{"formula": "NiAl4Si", "sg": "P4/mmm", "case": "on the lattice of PtAl4Si", "xc": "r²SCAN", "average nearest-neighbor distance ⟨d_NN⟩ [Å]": 2.524, "Ni-site bond length averaged over the 8 nearest neighbours [Å]": 2.501}
{"formula": "Ba3 Cd1 N2 O1", "sg": "P4/mmm, tetragonal", "case": "using the Ba3CoN2O cell parameters", "xc": "r²SCAN", "average nearest-neighbor distance ⟨d_NN⟩ [Å]": 2.310, "Cd-site bond length averaged over the 2 nearest neighbours [Å]": 2.012}